First-principles data

With r2SCAN meta-GGA, we obtain for Pd₂AuSn₄ in C2/m, #12 an average volume per atom of 22.2 Å³/atom.